{"formula": "Bi1 In15", "sg": "#187", "xc": "r2SCAN", "Bi 6p electron count per atom (filled states)": 3.0, "occupied Bi 6p band center relative to the Fermi level [eV]": -2.85}
{"formula": "Al1 In1 Se2 Te2 Zn1", "sg": "#5", "xc": "r2SCAN+rVV10", "Zn 3d electron count per atom (filled states)": 10, "VBM-referenced center of mass of the occupied Zn 3d partial DOS [eV]": -6.92, "In 5s electron count per atom (filled states)": 1.1, "VBM-referenced center of mass of the occupied In 5s partial DOS [eV]": -6.15, "In 5p electron count per atom (filled states)": 1.7, "Al 3p electron count per atom (filled states)": 1.7}
{"formula": "Al3 Cu1 Gd1", "sg": "#107", "xc": "r2SCAN", "Al 3p electron count per atom (filled states)": 2.3, "occupied Al 3p band center relative to the Fermi level [eV]": -3.18}
{"formula": "Cu1 Rh2 Ta1", "sg": "#123", "xc": "r2SCAN", "Ta 5d electron count per atom (filled states)": 3.8, "occupied Ta 5d band center relative to the Fermi level [eV]": -4.01, "Rh 4d electron count per atom (filled states)": 8.3, "occupied Rh 4d band center relative to the Fermi level [eV]": -3.44, "Cu 3d electron count per atom (filled states)": 9.7, "occupied Cu 3d band center relative to the Fermi level [eV]": -3.41}
{"formula": "B6 Cr2 Sr1", "sg": "#71", "xc": "r2SCAN", "Cr 3d electron count per atom (filled states)": 5.0, "occupied Cr 3d band center relative to the Fermi level [eV]": -2.73, "B 2p electron count per atom (filled states)": 2.6, "occupied B 2p band center relative to the Fermi level [eV]": -4.55}
{"formula": "Ga5 Mg6 Sn1", "sg": "#65", "xc": "r2SCAN", "Sn 5p electron count per atom (filled states)": 3.3, "occupied Sn 5p band center relative to the Fermi level [eV]": -3.18}
{"formula": "Br1 H1 Hf1 Te1", "sg": "#160", "xc": "r2SCAN+rVV10", "Te 5p electron count per atom (filled states)": 4.3, "VBM-referenced center of mass of the occupied Te 5p partial DOS [eV]": -2.05, "Br 4p electron count per atom (filled states)": 5.2, "VBM-referenced center of mass of the occupied Br 4p partial DOS [eV]": -4.41}
{"formula": "C32H34B2N4O4", "sg": "#2", "xc": "r2SCAN+rVV10", "C 2p electron count per atom (filled states)": 2.8, "VBM-referenced center of mass of the occupied C 2p partial DOS [eV]": -4.73, "H 1s electron count per atom (filled states)": 0.7, "VBM-referenced center of mass of the occupied H 1s partial DOS [eV]": -5.40, "B 2p electron count per atom (filled states)": 1.3, "VBM-referenced center of mass of the occupied B 2p partial DOS [eV]": -5.29}